Computed values

Ti4ZnN2 (space group Cmcm), neutral Ti vacancy (3-fold site), 42-atom cell, from the pure elements by SevenNet-l3i5 (machine-learned potential) → formation energy 2.50 eV
orthorhombic barium zinc oxysulfide (space group Pca2_1, orthorhombic) by DFT-HSE06 → a-axis length 6.293 Å, lattice constant b 9.063 Å, c 6.037 Å, ρ 4.837 g/cm^3, average nearest-neighbor distance ⟨d_NN⟩ 2.255 Å, closest atom–atom distance 1.983 Å
perovskite calcium metaplumbate, (100) slab, 5.9 Å film by MS-B86bl (remark: doubtful: it includes the strain energy of another functional's geometry) → surface energy per unit area 0.77 J m-2
Y3TaPt12 (space group P4/mmm) by r2SCAN+D3(BJ)-ATM → DOS near E_F (about ±0.4 eV) 0.444 states/eV per atom